First-principles data

Calculations on orthorhombic IrSi (iridium monosilicide) in #62 (MnP-type phase, lattice parameters b < a < c, shear deformation in the (100)[010] system with relaxation of the other stresses) with DFT (PBEsol) yield a true shear stress τ at γ = 1.4% of 1.55 GPa, a true shear stress τ at γ = 3.5% of 3.78 GPa, a true shear stress τ at γ = 7% of 6.93 GPa, a true shear stress τ at γ = 10.5% of 8.98 GPa, a true shear stress τ at γ = 14% of 10.1 GPa and a true shear stress τ at γ = 17.5% of 10.8 GPa. With RPBE, we obtain for tetragonal TaAl3 (tantalum trialuminide) in #139 (tI8 D0₂₂, shear loading on (110) toward [1-10], all other stresses relaxed) a true shear stress τ at γ = 1.4% of 1.04 GPa, a true shear stress τ at γ = 3.5% of 2.59 GPa, a true shear stress τ at γ = 7% of 5.08 GPa, a true shear stress τ at γ = 10.5% of 7.23 GPa and a true shear stress τ at γ = 14% of 8.82 GPa.